Calculated properties

[HSE06 on r2SCAN+rVV10 geometries] unsupported (011) nanosheet comprising 8 cationic layers of orthorhombic Pca21-ZrO₂, polar axis c, with 2 × (F⁻ added on the positive face and O replaced by F on the negative face) per 38 Å² cell (remark: not checked against measurements; the bare film is only metastable; it may have no barrier to the lower form; only metastable): change in ionisation energy from the bare film (from the bulk band edge, mean of both faces) = -0.11 eV